crystal & symmetry & system & method & remark & result \\
\hline
gas-phase silylation Ru(CH3)Cp(CO)2 + SiH4 → Ru(SiH3)(CH3)(CO)2 + CpH & - & - & ωB97M-V//ωB97X-D3(BJ) & - & κ$_{Eckart}$ (highest TS, 100 °C) 1; κ$_{Eckart}$ (highest TS, 200 °C) 1; κ$_{Eckart}$ (highest TS, 300 °C) 1; κ$_{Eckart}$ (highest TS, 400 °C) 1 \\
Nb on Mo's site in free-standing monolayer MoS2 (2H) under 4% biaxial tension & - & - & HSE06 & such values missed their lab check & (1+/0) donor level above the valence band -0.23 eV; (1+/0) donor level below the conduction band 1.52 eV; vacuum-referenced (+1/0) charge transition level -6.39 eV; (0/1−) acceptor level above the valence band 0.54 eV; (0/1−) acceptor level below the conduction band 0.75 eV; vacuum-referenced (0/-1) charge transition level -5.61 eV \\
gas-phase reaction Zn(nPr)2 → Zn(nPr) + nPr & - & - & a collision-limit estimate on CCSD(T)//PBE0-D3(BJ) & not checked against measurements & log10 of the upper limit to the high-pressure-limit rate constant (s⁻¹) at 200 °C -12.4; log10 of the upper limit to the high-pressure-limit rate constant (s⁻¹) at 300 °C -6.6; log10 of the upper limit to the high-pressure-limit rate constant (s⁻¹) at 400 °C -2.6 \\
amorphous gallium zinc oxide with an atomic Ga:Zn ratio of 2:1 & - & 48 Ga atoms, undefected host, quenched structure no. 1 & r2SCAN & not checked against measurements; a learned potential made the glass & σ of the initial-state Ga 1s CLS over atoms 0.27 eV; minimum initial-state ΔBE(Ga 1s) referenced to the average BE -0.50 eV; highest Ga 1s binding energy shift from the atoms' average in the initial-state approximation 0.75 eV \\
the gas-phase ion-pair formation e⁻ + SiCl3(O2CH) → SiCl2(O2CH)⁺ + Cl⁻ + e⁻ & - & - & ωB97M-V//ωB97X-D3(BJ) & not checked against measurements & minimum energy thermochemically required for the reaction at 0 K 7.81 eV \\
Pca2_1 Hf$_{0.5}$Zr$_{0.5}$O$_2$(001) ferroelectric capacitor with Co-terminated CoSi$_2$(001) electrodes under short-circuit boundary conditions & - & cation-ordered alloy, 8 cation planes thick, fluorite-structured CoSi$_2$ coherently strained to the film, sharp interfaces, no domain walls, polarization with respect to cubic fluorite & LDA on r2SCAN+rVV10 geometries & the same calculation in HSE06 missed its lab check; the electrode is strained by up to 5.1% & E$_C$ − E$_F$ at the interface that the polarisation points away from 1.35 eV; conduction-band offset from the electrode Fermi level (P toward the interface) 2.39 eV; p-type SBH (polarization away from the interface) 2.66 eV; p-type Schottky barrier with polarisation pointing towards the interface 1.62 eV \\
InGaZnO4 (R3m) with Se on 6.25% of the O sites (3.1×10²¹ cm⁻³) & - & crystal with Ga and Zn in separate layers, periodic array of neutral dopants, site beside 1 Ga and 3 Zn, at the undoped r2SCAN lattice, site symmetry 3m, no spin-orbit coupling & HSE06 on r2SCAN geometries & not checked against measurements; another form is close in energy, and other methods may prefer it & electron–dopant scattering potential (rms matrix element × cell volume) for states 1.12 Å⁻¹ apart and 2.69 eV from the band edge 53 eV Å³ \\
zinc-blende CdS & F-43m & Ti on Cd's site & HSE06 & - & nearest-neighbour distance d$_{NN}$ of Ti (neighbour: S), charge +2 2.28 Å; off-center distance of the Ti dopant, charge state +2 0.03 Å; nearest-neighbour distance d$_{NN}$ of Ti (neighbour: S), charge +1 2.40 Å; off-center distance of the Ti dopant, charge state +1 0.04 Å; nearest-neighbour distance d$_{NN}$ of Ti (neighbour: S), charge 0 2.49 Å; off-center distance of the Ti dopant, charge state 0 0.03 Å \\